Within PBEsol ΔSCF on r²SCAN+rVV10 geometries, a C atom (bonded to 3 H and O) of intact adsorbed SiMe3(OMe) on bare Mo(110) (coverage 0.89 per nm²) (remark: its lab check passed, but had no case like this) is found to have a C 1s BE (vs. EF, one-point calibration to experiment) of 286.40 eV.
A C atom (bonded to 3 H and N; one of 2 alike) of intact adsorbed SiMe3(NMe2) on clean (010) face of orthorhombic NiSi (Pnma, shortest axis b) (surface concentration Γ = 0.89 nm⁻²) was studied in r²SCAN ΔSCF on r²SCAN+rVV10 geometries (remark: its lab check passed, but had no case like this; the thin slab distorts; the surface is metastable, as it has a lower form), where its C 1s BE (vs. EF, one-point calibration to experiment) equals 285.95 eV.